Simulation summary

crystal	symmetry	method	bulk modulus B_0 [GPa]
triclinic CaWSeO₃	P1	PET-OMAD-S (machine-learned potential)	60
monoclinic BiNbO₄	P2/c	DFT (PBEsol)	136